Crystal	Space group	Functional	Result
RhCo4Zr	F-43m, no. 216	r2SCAN	mean Bader charge (Zr) 1.64 e; mean Bader charge (Co) -0.23 e; mean Bader charge (Rh) -0.73 e
Cr2BiAgO8	P-3m1, no. 164	r2SCAN	mean Bader charge (Ag) 0.81 e; mean Bader charge (Bi) 2.18 e; mean Bader charge (Cr) 2.20 e; mean Bader charge (O) -0.92 e
Ti3Mn2In	P4/mmm	r2SCAN	mean Bader charge (Ti) 1.11 e; mean Bader charge (Mn) -1.28 e; mean Bader charge (In) -0.79 e
Cu2BiGdO2S2	P4mm, no. 99	r2SCAN	mean Bader charge (Gd) 2.07 e; mean Bader charge (Bi) 1.85 e; mean Bader charge (Cu) 0.44 e; mean Bader charge (O) -1.30 e; mean Bader charge (S) -1.11 e
Ga12PdPr2	P4/nbm, no. 125	r2SCAN	mean Bader charge (Pr) 1.44 e; mean Bader charge (Pd) -0.96 e; mean Bader charge (Ga) -0.16 e
IrMgLiO4	Imma, no. 74	r2SCAN	mean Bader charge (Li) 0.91 e; mean Bader charge (Mg) 1.75 e; mean Bader charge (Ir) 2.00 e; mean Bader charge (O) -1.17 e
Y2LaTl3S6	C2/m, no. 12	r2SCAN+rVV10	mean Bader charge (Tl) 0.61 e; mean Bader charge (La) 1.90 e; mean Bader charge (Y) 2.02 e; mean Bader charge (S) -1.29 e
Al5Ga6Ag	C2/m, no. 12	r2SCAN	mean Bader charge (Ag) -0.32 e; mean Bader charge (Ga) -0.75 e; mean Bader charge (Al) 0.97 e
Be5Fe	F-43m, no. 216	r2SCAN	mean Bader charge (Fe) -1.38 e; mean Bader charge (Be) 1.28 e
RhFeSi	P4/nmm, no. 129	r2SCAN	mean Bader charge (Fe) 0.26 e; mean Bader charge (Rh) -0.64 e; mean Bader charge (Si) 0.37 e
(C4H10N2)(C6H6O2)	P-1, no. 2	r2SCAN+rVV10	mean Bader charge (C) 0.22 e; mean Bader charge (H) 0.15 e; mean Bader charge (O) -1.25 e; mean Bader charge (N) -1.11 e
Zn2Cs2O3	C2/m, no. 12	r2SCAN	mean Bader charge (Cs) 0.80 e; mean Bader charge (Zn) 1.20 e; mean Bader charge (O) -1.34 e
C4H9NO4S	Pc	r2SCAN+rVV10	mean Bader charge (C) 0.80 e; mean Bader charge (H) 0.33 e; mean Bader charge (O) -1.26 e; mean Bader charge (N) -1.17 e; mean Bader charge (S) 0.03 e
Rh2RuIrSe8	P2/m	r2SCAN	mean Bader charge (Rh) 0.26 e; mean Bader charge (Ru) 0.42 e; mean Bader charge (Ir) 0.22 e; mean Bader charge (Se) -0.14 e
Ag3PdSr	P21/m, no. 11	r2SCAN	mean Bader charge (Sr) 1.37 e; mean Bader charge (Pd) -0.70 e; mean Bader charge (Ag) -0.22 e
In2Ag2Mg	Pmmn, no. 59	r2SCAN	mean Bader charge (Mg) 1.56 e; mean Bader charge (Ag) -0.90 e; mean Bader charge (In) 0.12 e
Sc4Ag3Ga2	C2/m	r2SCAN	mean Bader charge (Sc) 1.43 e; mean Bader charge (Ag) -1.03 e; mean Bader charge (Ga) -1.31 e
CdPuNa2Sb2	Pmc21, no. 26	r2SCAN+rVV10	mean Bader charge (Na) 0.80 e; mean Bader charge (Pu) 1.19 e; mean Bader charge (Cd) 0.07 e; mean Bader charge (Sb) -1.43 e
Al3NiSr	Pnma, no. 62	r2SCAN	mean Bader charge (Sr) 1.21 e; mean Bader charge (Ni) -3.11 e; mean Bader charge (Al) 0.63 e
CaGeF4	Amm2, no. 38	r2SCAN	mean Bader charge (Ca) 1.71 e; mean Bader charge (Ge) 1.55 e; mean Bader charge (F) -0.82 e
Ga2Ni9Ta	P4/mmm, no. 123	r2SCAN	mean Bader charge (Ta) 1.36 e; mean Bader charge (Ni) -0.25 e; mean Bader charge (Ga) 0.45 e
Al3Pd2Ti3	Immm, no. 71	r2SCAN	mean Bader charge (Ti) 0.97 e; mean Bader charge (Pd) -1.39 e; mean Bader charge (Al) -0.04 e
FeAsTe	P21/c, no. 14	r2SCAN	mean Bader charge (Fe) 0.27 e; mean Bader charge (As) -0.20 e; mean Bader charge (Te) -0.07 e
CaAg3Ge2	Immm	r2SCAN	mean Bader charge (Ca) 1.39 e; mean Bader charge (Ag) -0.22 e; mean Bader charge (Ge) -0.37 e
MoTl2CsCl6	P21/c, no. 14	r2SCAN+U+rVV10	mean Bader charge (Cs) 0.87 e; mean Bader charge (Tl) 0.74 e; mean Bader charge (Mo) 1.76 e; mean Bader charge (Cl) -0.69 e
C12H16Br2CuN4O2	P-1, no. 2	r2SCAN+rVV10	mean Bader charge (N) -1.30 e; mean Bader charge (H) 0.07 e; mean Bader charge (Cu) 0.96 e; mean Bader charge (C) 0.55 e; mean Bader charge (O) -1.15 e; mean Bader charge (Br) -0.58 e
C12H17NO4S	P21, no. 4	r2SCAN+rVV10	mean Bader charge (C) 0.28 e; mean Bader charge (H) 0.17 e; mean Bader charge (O) -1.27 e; mean Bader charge (N) -1.15 e; mean Bader charge (S) -0.07 e
LaIrBr	P-3m1	r2SCAN+rVV10	mean Bader charge (La) 1.75 e; mean Bader charge (Ir) -1.02 e; mean Bader charge (Br) -0.72 e
Pd3IrNi4	I4/mmm, no. 139	r2SCAN	mean Bader charge (Ni) 0.30 e; mean Bader charge (Ir) -0.40 e; mean Bader charge (Pd) -0.26 e
CoCu2Ba2O2S2	I4/mmm, no. 139	r2SCAN	mean Bader charge (Ba) 1.46 e; mean Bader charge (Cu) 0.45 e; mean Bader charge (Co) 1.16 e; mean Bader charge (O) -1.34 e; mean Bader charge (S) -1.15 e
TaCu2AgS4	P-42m, no. 111	r2SCAN	mean Bader charge (Ag) 0.40 e; mean Bader charge (Cu) 0.49 e; mean Bader charge (Ta) 1.89 e; mean Bader charge (S) -0.82 e
Ga4BaO7	C2/c, no. 15	r2SCAN	mean Bader charge (Ba) 1.65 e; mean Bader charge (Ga) 1.94 e; mean Bader charge (O) -1.35 e